Calculated properties

Q: What does r2SCAN+rVV10 with HSE06 band edges give for MgF2(101)/Cs2S(101)?
A: The ΔEv (MgF2 relative to Cs2S) is -5.90 eV and the ΔEc (MgF2 relative to Cs2S) is 0.513 eV.